Computed values

OH-terminated α-cristobalite SiO2(101) with 4.9 single Si-OH groups per nm², band of the torsion of OH bonded to Si (one mode per cell) at the reacting site after the step O-H* + Hf(OEt)4 → O-Hf(OEt)3* + EtOH, 1.6 nm² cell by r²SCAN+rVV10 (remark: such values missed their lab check in r2SCAN+rVV10; the product may have lower forms) -> ω_harm 865 cm⁻¹, harmonic band position after H → D exchange 621 cm⁻¹